DFT results

compound & symmetry & method & reflection dip wavelength λ$_{dip}$ [nm] & reflectance at the dip minimum [%] \\
\hline
NiP$_4$ & P2$_1$/c, no. 14 & r²SCAN & 670 & 34 \\
La2Rh2Al & Immm & r²SCAN & 480 & 46 \\
LaRuGe & I4/mmm & r²SCAN & 720 & 49 \\
Sr$_5$Si$_7$ & P$\bar{6}$2m, no. 189 & r²SCAN & 640 & 34 \\
AlPdMg$_2$ & P6$_3$/mmc, no. 194 & r²SCAN & 440 & 47 \\